| Compound | Space group | System | Method | Remark | Result |
|---|---|---|---|---|---|
| Li2CdGe | Fm-3m | - | r2SCAN | - | DOS near E_F (about ±0.2 eV) 0.323 states/eV per atom; average Fermi velocity 8.627 10⁵ m/s |
| fluorite-type cobalt disilicide | #225 | - | PBE | - | DOS near E_F (about ±0.2 eV) 0.354 states/eV per atom; average Fermi velocity 7.314 10⁵ m/s |
| rhombohedral strontium subnitride (Sr₂N) | #166 | on the lattice of Ca2N | PBE | - | DOS near E_F (about ±0.2 eV) 0.359 states/eV per atom; average Fermi velocity 4.167 10⁵ m/s; unscreened plasma energy averaged over polarisation directions 2.693 eV; basal-plane Drude plasma energy ħω_p 3.104 eV; ω_p ∥ c 1.574 eV; mean ρ_0 × λ over crystal directions 29.85 10⁻¹⁶ Ω m² |
| 1T-palladium ditelluride | - | +2% biaxial strain in the (0001) plane | LDA | - | DOS near E_F (about ±0.2 eV) 0.508 states/eV per atom |
| tetragonal Al₃NiRu | #107 | +2% biaxial strain in the (110) plane | LDA (VWN) | - | DOS near E_F (about ±0.2 eV) 0.312 states/eV per atom |
| InBSb2 | P-4m2 | - | PBE | doubtful | DOS near E_F (about ±0.2 eV) 0.140 states/eV per atom |
| TiWZn6 | P4/mmm | +3% biaxial strain in the (001) plane, other dimensions held | vdW-DF2 | - | DOS near E_F (about ±0.2 eV) 0.447 states/eV per atom; energy relative to the unstrained structure 15.42 meV atom⁻¹; average in-plane stress (tensile positive) 5.986 GPa |
| monoclinic In₄Au | #12 | -1% biaxial strain in the (100) plane | PBEsol | - | DOS near E_F (about ±0.2 eV) 0.397 states/eV per atom; energy relative to the unstrained structure 1.741 meV atom⁻¹; average in-plane stress (tensile positive) -0.883 GPa |